Computed values

NbW3CN3 (Cm, No. 8); PET-OMAD-S (machine-learned potential); wavenumber of the lowest-lying optical phonon at the Brillouin zone centre (negative if imaginary): 52.39 cm^-1
ordered Sn0.3Si0.7 (R3m, No. 160), -0.8% biaxial strain in the (0001) plane; r²SCAN; wavenumber of the lowest-lying optical phonon at the Brillouin zone centre (negative if imaginary): 47.38 cm^-1
Hf2SiGeTe8 (Pmmm); PET-OMat-S (machine-learned potential); wavenumber of the lowest-lying optical phonon at the Brillouin zone centre (negative if imaginary): -97.81 cm^-1
Cd2SeTe (P3m1); GGA-PBE; wavenumber of the lowest-lying optical phonon at the Brillouin zone centre (negative if imaginary): 30.81 cm^-1